Simulation summary

- orthorhombic Hf2MgN3 [Immm, #71]: r2SCAN contrast of the reflectance between polarisations at 555 nm 60 points
- tetragonal MgN4Ti2Zr [P4/mmm, #123]: r2SCAN contrast of the reflectance between polarisations at 555 nm 6 points
- tetragonal CuOPbTe [P4/nmm, #129]: r2SCAN contrast of the reflectance between polarisations at 555 nm 7 points
- cubic Cu3GaS4 [P-43m, #215]: r2SCAN contrast of the reflectance between polarisations at 555 nm 0 points
- cubic B48K7Pu [Pm-3m, #221], wavelength: 555, thickness: 200: r2SCAN contrast of the reflectance between polarisations at 555 nm 0 points
- trigonal Al6N5 [P3m1, #156]: r2SCAN contrast of the reflectance between polarisations at 555 nm 23 points
- rhombohedral Ac4AsS3 [R-3m, #166]: r2SCAN contrast of the reflectance between polarisations at 555 nm 2 points
- tetragonal CaP5Th4 [I4/m, #87]: r2SCAN contrast of the reflectance between polarisations at 555 nm 2 points